Computed values

With B3LYP, of the electrons alone, at long wavelengths, we obtain for Ca<sub>2</sub>TiO<sub>4</sub> (space group I4/mmm) a birefringence Δn of 0.007 and a n of 2.072.
Calculations on ZnBe(CN2)2 (space group I-42d) with r2SCANh, of the electrons alone, at long wavelengths yield a birefringence Δn of 0.606 and a n of 1.855.
With r2SCANh, of the electrons alone, at long wavelengths, we obtain for Ba<sub>5</sub>Ta<sub>4</sub>O<sub>15</sub> (space group P-3m1) a birefringence Δn of 0.105 and a n of 2.052.
With r2SCAN, of the electrons alone, at long wavelengths, we obtain for TlBaTiNbO6 (space group R3m) a birefringence Δn of 0.139 and a n of 2.396.
Calculations on Ba3BO4F (space group I4/mcm) with r2SCAN, of the electrons alone, at long wavelengths yield a birefringence Δn of 0.007 and a n of 1.928.
Calculations on MgHg4S5 (space group I-4m2) with r2SCAN, of the electrons alone, at long wavelengths yield a birefringence Δn of 0.177 and a n of 2.884.
With HSEsol, of the electrons alone, at long wavelengths, we obtain for CsHgScSeS2 (space group Cmcm) a birefringence Δn of 0.515 and a n of 2.342.
With r2SCAN, of the electrons alone, at long wavelengths, we obtain for Ca<sub>2</sub>Ga<sub>2</sub>O<sub>5</sub> (space group Ima2) a birefringence Δn of 0.026 and a n of 1.902.